First-principles data

When Ba2SF2 [P-3m1] is calculated with WC (remark: doubtful), the hole mass (harmonic mean over directions) is 2.433 m_e.

We ran r2SCAN on ZrPbO₄ [I4₁md, no. 109] and found that its hole mass (harmonic mean over directions) is 1.879 m_e.

We ran LDA on NaAgYInI6 [R3] and found that its hole mass (harmonic mean over directions) is 1.404 m_e and its energy of mixing from Na2YInI6 and Ag2YInI6 in the R3 structure is 5.244 meV/atom.

When Pb₂HfSnO₆ [Imm2, no. 44] is calculated with PBEsol, the hole mass (harmonic mean over directions) is 1.622 m_e.

We ran r2SCAN on LuAlTa₂O₈ [P2/m, no. 10] and found that its hole mass (harmonic mean over directions) is 2.317 m_e.

We ran LDA on HfPtSi [F4̄3m, no. 216] and found that its hole mass (harmonic mean over directions) is 0.451 m_e and its energy relative to the Pnma structure is 120.4 meV/atom.

We ran r2SCAN+rVV10 on Cd₆ZnTe₇ [R3m, no. 160] and found that its hole mass (harmonic mean over directions) is 0.223 m_e.

When PbZn₃Te₂Se₂ [Cmm2, no. 35] is calculated with r2SCAN, the hole mass (harmonic mean over directions) is 0.674 m_e and the highest zone-centre vibration of the computed cell is 205.7 cm⁻¹.

When Ra₂MgCaSe₄ [P2/m, no. 10] is calculated with mTASK, the hole mass (harmonic mean over directions) is 0.530 m_e.

When Al₄S₄TeSe [Cm, no. 8] is calculated with r2SCAN, the hole mass (harmonic mean over directions) is 0.397 m_e.

We ran r2SCAN on Ga3SnCN3 [Pm] and found that its hole mass (harmonic mean over directions) is 0.375 m_e.

We ran r2SCAN on Rb₂PdO₂ [Cmc2₁, no. 36] and found that its hole mass (harmonic mean over directions) is 2.240 m_e.